Calculations on the mean spectrum of 8 random O atoms in amorphous ternary oxide containing indium and zinc in a mole ratio of 1 to 2 (defect-free, quenched sample 3, 1 eV broadening, energy scale calibrated to ZnO's measured peak) with r2SCAN with a full core hole (remark: not checked against measurements; a learned potential made the glass) yield an O K-edge absorption cross section at the 1st of 2 peaks of 1.01 Mb and a cross section at the 2nd of 2 maxima in the O K-edge NEXAFS of 0.72 Mb.

With r2SCAN with half a core hole, we obtain for an O atom (neighbours Ga at 1.83 Å (which has 4 O), Ga at 1.89 Å (4 O), In at 2.20 Å (6 O)) in amorphous InGaZnO4 of low density (5.53 g/cm³) (defect-free, quenched sample 5, 1 eV broadening, energy scale calibrated to ZnO's measured peak) (remark: not checked against measurements; a learned potential made the glass) an O K-edge absorption cross section at the 1st of 3 peaks of 1.17 Mb, a cross section at the 2nd of 3 maxima in the O K-edge NEXAFS of 0.79 Mb and an O K-edge absorption cross section at the 3rd of 3 peaks of 0.39 Mb.

With r2SCAN with a full core hole, we obtain for an O atom (neighbours Ga at 1.81 Å (which has 4 O), Ga at 1.84 Å (4 O), Ga at 2.06 Å (6 O)) in amorphous ternary oxide containing indium and gallium in a mole ratio of 1 to 5 (defect-free, quenched sample 3, 1 eV broadening, energy scale calibrated to ZnO's measured peak) (remark: not checked against measurements; a learned potential made the glass) an O K-edge absorption cross section at the 1st of 2 peaks of 1.21 Mb and a cross section at the 2nd of 2 maxima in the O K-edge NEXAFS of 0.82 Mb.

With r2SCAN with a full core hole, we obtain for an O atom (neighbours Ga at 1.90 Å (which has 4 O), Ga at 1.93 Å (4 O), Ga at 1.94 Å (5 O)) in amorphous In-Ga-Zn oxide (In:Ga:Zn = 1:4:1) (defect-free, quenched sample 7, 1 eV broadening, energy scale calibrated to ZnO's measured peak) (remark: not checked against measurements; a learned potential made the glass) an O K-edge absorption cross section at the 1st of 3 peaks of 1.32 Mb, a cross section at the 2nd of 3 maxima in the O K-edge NEXAFS of 0.99 Mb and an O K-edge absorption cross section at the 3rd of 3 peaks of 0.56 Mb.

With r2SCAN with half a core hole, we obtain for an O atom (neighbours Ga at 1.83 Å (which has 4 O), Ga at 1.93 Å (5 O), Ga at 1.94 Å (5 O)) in amorphous ternary oxide containing gallium and zinc in a mole ratio of 5 to 1 (defect-free, quenched sample 8, 1 eV broadening, energy scale calibrated to ZnO's measured peak) (remark: not checked against measurements; a learned potential made the glass) an O K-edge absorption cross section at the 1st of 2 peaks of 1.11 Mb and a cross section at the 2nd of 2 maxima in the O K-edge NEXAFS of 0.98 Mb.

With LAK with a full core hole on r2SCAN geometries, we obtain for an O atom (neighbours Ga at 1.93 Å (which has 4 O), In at 2.04 Å (4 O), In at 2.20 Å (5 O), In at 2.50 Å (5 O); 2.03 Å from the defect) at an O vacancy (charge +2; the missing O was bonded to 1 In, 1 Ga and 1 Zn; nearest metals Ga at 2.1 Å, Zn at 2.1 Å, In at 2.2 Å, Ga at 3.1 Å and Ga at 3.3 Å) in amorphous In-Ga-Zn oxide (In:Ga:Zn = 3:2:1) (1 eV broadening, energy scale calibrated to ZnO's measured peak) (remark: not checked against measurements; a learned potential made the glass) an O K-edge absorption cross section at the 1st of 2 peaks of 1.40 Mb and a cross section at the 2nd of 2 maxima in the O K-edge NEXAFS of 0.58 Mb.

Calculations on an O atom (neighbours Ga at 1.87 Å (which has 5 O), Ga at 1.88 Å (4 O), In at 2.14 Å (6 O)) in amorphous ternary oxide containing indium and gallium in a mole ratio of 1 to 2 (defect-free, quenched sample 2, 1 eV broadening, energy scale calibrated to ZnO's measured peak) with r2SCAN with a full core hole (remark: not checked against measurements; a learned potential made the glass) yield an O K-edge absorption cross section at the 1st of 3 peaks of 1.13 Mb, a cross section at the 2nd of 3 maxima in the O K-edge NEXAFS of 1.12 Mb and an O K-edge absorption cross section at the 3rd of 3 peaks of 0.49 Mb.